Computed values

The initial uptake of HfCl4 after the inhibitor ethanol (100 Pa; a layer with a one-molecule gap in each cell wherever it stays) on bare Mo(110) versus amorphous SiO2 with 4.1 OH per nm² (precursor at 10 Pa) was studied in transition-state theory on rev-vdW-DF2//r2SCAN+rVV10 (no better than guessing on published processes) (remark: this method missed its lab check on sticking probabilities; first steps on ideal surfaces, not a film's selectivity; one patch of a glass that a learned potential made; the limits are for a further step that takes 1 s or no time; the slab has a lower form; this approach missed its lab check on selectivity; uptake on Mo(110) is rough), where its minimum log10 ratio of the uptake rate on Mo(110) to that on SiO₂ at 150 °C equals -12.9, its minimum log10 ratio of the uptake rate on Mo(110) to that on SiO₂ at 250 °C equals -13.4, its minimum log10 ratio of the uptake rate on Mo(110) to that on SiO₂ at 350 °C equals -13.3, its upper bound of log_10(r_Mo(110)/r_SiO₂), r = uptake rate, at 150 °C equals -9.5, its upper bound of log_10(r_Mo(110)/r_SiO₂), r = uptake rate, at 250 °C equals -8.0 and its upper bound of log_10(r_Mo(110)/r_SiO₂), r = uptake rate, at 350 °C equals -6.7.